Computed values

Crystal, System, Theory, net atomic charge of cerium from intrinsic atomic orbitals [e], Mean IAO partial charge per coordinated H3SiO4 [e], net IAO charge on coordinated hydroxide [e], IAO group charge averaged over the water ligands [e], Most positive IAO partial charge among the hydrogen atoms [e], N_α − N_β on Ce
[Ce(H3SiO4)2(OH)(H2O)4] in water, "distorted capped trigonal prismatic, doublet, ligand bound by 2 O, protonated at O ×6; ligand, in any protonation state: silicate", ωB97M-V/SMD//B3LYP-D4 with no outer waters, 1.37, -0.67, -0.51, 0.12, 0.425, 1.01